Task: estimate the r2SCAN+rVV10 result for MnZnSe2 in #26.
Answer: computed energy gap 2.2 eV

Task: estimate the r2SCAN+U result for InBiLu2O6 in #146.
Answer: mean atomic volume 14 Å³/atom